compound & space group & functional & incompressibility [GPa] & observed \\
\hline
Li2AlGaO4 & C2221 & MACE-MPA-0 (machine-learned potential) & 89 & - \\
InGaSb2 & Cm & PET-OMAD-S (machine-learned potential) & 44 & - \\
Y3GaO6 & R3 & SevenNet-0 (machine-learned potential) & 141 & - \\
SnSiO4 & P21 & PBEsol & 25 & - \\
zinc-blende BP & F-43m & PET-OMAD-S (machine-learned potential) & 159 & bulk modulus = 173 GPa \\
BaLi2GeSe4 & I-42m & PBEsol & 36 & - \\
ScGaIn2O6 & R3 & SevenNet-l3i5 (machine-learned potential) & 163 & - \\
BiSbSeTe2 & R3m & PBE+D3(BJ) & 39 & - \\
Mg2SnSiN4 & Pc & PET-OMAD-S (machine-learned potential) & 145 & - \\
Zr3CN2 & P-3m1 & PBEsol & 259 & - \\
PdNi2 & P-3m1 & PET-OMat-S (machine-learned potential) & 187 & - \\
Cs2FI & P4/mbm & BLYP & 12 & - \\
ordered ZnSe0.2Te0.8 & Imm2 & Stillinger-Weber (force field) & 61 & - \\
HfSn3Si2Ge2O16 & Pmm2 & MACE-MPA-0 (machine-learned potential) & 209 & - \\
ordered InSb0.5As0.25P0.25 & P-42m & PBE & 44 & - \\
Hf3ZrMn8 & P3m1 & SevenNet-0 (machine-learned potential) & 173 & - \\
ordered Si0.5Ge0.5C & P-4m2 & PBE & 192 & - \\
ordered Sn0.5Ge0.5 & F-43m & r2SCAN & 55 & - \\
cuprite-type Ag2O & - & PBE+U & 74 & - \\
AlB3P4 & P-43m & PET-OMAD-S+D3(BJ) (machine-learned potential) & 137 & - \\
Co6NiRuSi16 & Fm-3m & GFN1-xTB (tight binding) & 150 & - \\
Sn4GeSi3 & Pmm2 & PBEsol & 51 & - \\
ordered Al0.625In0.375P0.5As0.25Sb0.25 & Cm & PET-OMAD-S (machine-learned potential) & 63 & - \\
Ni2Cu3 & C2/m & MEAM (force field) & 161 & - \\
AlGaBP3 & Pm & SevenNet-0+D3(BJ) (machine-learned potential) & 98 & - \\
L10 NiPd & P4/mmm & PBEsol & 210 & - \\
ordered SnPbSe1.5S0.5 & I4/mmm & PET-OMAD-S (machine-learned potential) & 51 & - \\
ordered Mg0.2Cd0.2Zn0.6S & R3m & PET-OMat-S (machine-learned potential) & 61 & - \\
ordered Mg0.2Zn0.8S0.2Se0.8 & R3m & PET-OMat-S+D3(BJ) (machine-learned potential) & 61 & - \\
Na2H6SeSO10 & P1 & MACE-MPA-0 (machine-learned potential) & 22 & - \\
Li4TaBiNb2O12 & R3 & MACE-MPA-0 (machine-learned potential) & 99 & - \\
In6P2Sb3As & Pmm2 & SevenNet-l3i5 (machine-learned potential) & 44 & - \\